Computed values

[DD-r2SCANH] potassium dititanate (K₂Ti₂O₅) (No. 12): calculated bandgap energy = 6.62 eV
[vdW-DF3-opt2] Na2Pt2Ge (C2/c): calculated bandgap energy = 0.00 eV
[DFT (PBEsol)] LiNi₂P₂ (No. 139): calculated bandgap energy = 0.00 eV
[HSE06 hybrid DFT] CaHf₆TiCo₆PtSb₇As (No. 160): calculated bandgap energy = 0.41 eV
[HSE06 hybrid DFT] Cd2AsI (Pmn21): calculated bandgap energy = 0.52 eV
[optB86b-vdW] Y₄As₃ (No. 166): calculated bandgap energy = 0.00 eV
[DD-r2SCANH with spin-orbit coupling] LiYMgWN₄ (No. 82): calculated bandgap energy = 3.76 eV
[HSE06 hybrid DFT] FeGeSi (No. 64): calculated bandgap energy = 1.20 eV
[r2SCAN+U] MnFe2TiO6 (R-3): calculated bandgap energy = 1.34 eV
[HSE06 hybrid DFT] ReAlSi (No. 107): calculated bandgap energy = 0.79 eV
[DD-r2SCANH with spin-orbit coupling] BaZn2P2 (P-3m1): calculated bandgap energy = 1.27 eV
[r2SCAN meta-GGA] Pd₅Si₃ (No. 38): calculated bandgap energy = 0.00 eV
[HSE06 hybrid DFT] Pd3P4S2 (P21/c): calculated bandgap energy = 1.65 eV
[r2SCAN0] AlSnF₅ (No. 19): calculated bandgap energy = 7.03 eV
[HSE06 hybrid DFT] IrP2 (P21/c): calculated bandgap energy = 1.28 eV [lab value: optical gap = 1.1 eV (300 K, direct)]
[DD-r2SCANH with spin-orbit coupling] BaTiO(BO₃)F (No. 173): calculated bandgap energy = 7.41 eV